Calculated properties

otherwise clean mixed-dimer InP(001)-(2×4) surface, reaction C(CH3)3* → H* + CH2C(CH3)2(g) (β-hydride elimination; the group's β H atom goes to a surface P atom that is bonded to its site) at the two atoms of one dimer (In-C(CH3)3 and bare P), 2.77 nm² simulation cell by r2SCAN+rVV10 => length of the newly formed H-P bond in the product 1.42 Å